AlNdSi₂ [P-3m1, No. 164] by GAM => volume 20.1 Å³ per atom
Sn₂SrBaF₁₂ [R-3m, No. 166] by PBEsol0 => computed band gap 7.98 eV
AuAl₃O₆ [P-1, No. 2], at a pressure of 2 GPa by GLLB-SC => hole mass (harmonic mean over directions) 2.579 m_e
Cs₃SbF₆ [R3, No. 146] by MS-PBEl (remark: doubtful) => hole mass (harmonic mean over directions) 4.871 m_e